{"formula": "Zr3Cu3O", "sg": "Fd-3m", "case": "(110) surface", "xc": "DFT-r2SCAN", "surface energy [J/m²]": 1.7}
{"formula": "chalcopyrite cadmium tin arsenide", "case": "(110) face", "xc": "DFT-r2SCAN", "surface energy [J/m²]": 0.6}
{"formula": "cubic SrIr4Bi12 intermetallic", "sg": "No. 204", "case": "(110) face", "xc": "r²SCAN+rVV10", "surface energy [J/m²]": 0.9}
{"formula": "tetragonal rubidium manganese bromide Rb3MnBr5", "sg": "No. 140", "case": "(100) face", "xc": "DFT-r2SCAN", "surface energy [J/m²]": 0.1}